- KSbO3-type Bi3Os3O11(100): r²SCAN specific surface energy 1.07 J/m²
- LiGaO2 (space group Pna21), (120) surface: r²SCAN specific surface energy 1.45 J/m²